In the lab, SiO2 (amorphous) shows a static permittivity of 3.9 (298 K). Within r²SCAN, silicon(IV) oxide (SiO$_2$) (Fdd2, #43) is found to have a static dielectric constant κ of 4.3. Within r²SCAN, zinc rhodate (ZnRh$_2$O$_4$) (Fd$\bar{3}$m, #227) (temperature: 300) is found to have a lattice thermal conductivity along the c axis at room temperature (BTE, r2SCAN) of 52.51 W/(m K). MnZn$_4$O$_5$ (I$\bar{4}$, #82) was studied in r²SCAN+U, where its bulk modulus B equals 144 GPa. The (011) face of BeRuTcY$_2$B$_3$ (Pc, #7) was studied in r²SCAN, where its surface energy γ equals 1.97 J m⁻². Within r²SCAN+rVV10, NbZrMnK$_5$O$_5$F$_6$ (P$\bar{4}$2$_1$m, #113) is found to have an E$_{form}$ of -3.07 eV atom⁻¹. The (11$\bar{1}$) face of ordered Hf$_{0.5}$Zr$_{0.5}$O$_2$ (P2$_1$, #4) was studied in r²SCAN, where its surface energy γ equals 1.41 J m⁻². Within r²SCAN, delta-niobium(III) nitride is found to have a spectral width of the hyperbolic region of 0.00 eV, a C*$_{ab}$ of 2, a lightness L* of 96, an a* of -1, a yellowness (b*) of 2 and a lowest principal plasma energy of 10.01 eV. Be3P2Se2 (I41/amd) was studied in r²SCAN+rVV10, where its E$_{form}$ equals -0.67 eV atom⁻¹.